Computed values

At the HSE06 on r2SCAN geometries level, an In atom (with a share of the trapped electrons; neighbours O at 2.10, 2.13, 2.16 and 2.35 Å; nearest metal In at 2.83 Å; 3.87 Å from the defect) at interstitial H (charge -1; as a hydroxyl; nearest metals Ga at 2.4 Å, In at 2.8 Å, In at 3.0 Å, In at 3.1 Å and In at 3.1 Å) in non-crystalline In–Ga–Zn oxide with [In]:[Ga]:[Zn] = 10:1:1 (remark: such values missed their lab check, which had only other elements; a learned potential made the glass; metals trap two of the electrons, and in HSE06 such forms are almost never as stable as charge +1; includes a lasting rearrangement of the glass) shows a ¹¹⁵In C_Q of 164 MHz and a ηQ of 0.63.
At the HSE06 on r2SCAN geometries level, an In atom (neighbours O at 2.04, 2.10, 2.17 and 2.33 Å; H at 1.80 and 2.35 Å; nearest metal Zn at 2.98 Å; 1.8 Å from the defect) at an O vacancy holding two H (charge 0; as two H on metals; the missing O was bonded to 3 In; nearest metals In at 2.0 Å, In at 2.3 Å, In at 2.8 Å, Zn at 3.5 Å and Zn at 3.6 Å) in amorphous ternary oxide containing indium and zinc in a mole ratio of 1 to 5 (remark: such values missed their lab check, which had only other elements; a learned potential made the glass) shows a ¹¹⁵In C_Q of 392 MHz and a ηQ of 0.39.